First-principles data

| compound | symmetry | system | method | remark | ¹⁷⁷Hf principal hyperfine coupling constant (smallest in magnitude) [MHz] | principal component of A(¹⁷⁷Hf) with the second-largest magnitude [MHz] | hafnium-177 hyperfine interaction tensor eigenvalue farthest from zero [MHz] |
|---|---|---|---|---|---|---|---|
| HfO2 | Pca21 | C on O's site next to Ti on Hf's site, charge +1, spin 1/2, on the O site with 3 Hf at a mean 2.10 Å, about C1 symmetry, nucleus: Hf with 7 O at 2.04 to 2.42 Å, 3.23 Å from the atom with the most spin | hybrid DFT (HSE06) | hardly checked against measurements for such a metal; this charge is never the stable one; the electron may be partly the host's own; the isotropic part lacks core polarization | 22.8 | 23.2 | 27.3 |